Simulation summary

We ran DFT-HSE06 on MnZn2CoSe4 [P-42m] and found that its largest spin moment on one atom is 4.416 μB and its energy of mixing from MnCo3Se4 and MnZn3Se4 in the P-43m structure is -5.589 meV/atom.

When Cs2MoF5 [P4/mmm, no. 123] is calculated with HLE17 (remark: not the ground state), the largest spin moment on one atom is 2.663 μB.

When Li2ReCl6 [R-3, no. 148] is calculated with r²SCAN+D3(BJ)+SOC, the largest spin moment on one atom is 2.429 μB and the largest orbital moment on one atom, in size is 0.037 μB.

When MnPdPt2O6 [Cmmm, no. 65] is calculated with mBEEF (remark: not the ground state), the largest spin moment on one atom is 4.542 μB.